Calculations on SrCaSn in Pnma with HSE06 with spin-orbit coupling yield a computed band gap of 0.63 eV. Calculations on MoGa2B in Cmmm with r2SCAN yield a computed band gap of 0.00 eV.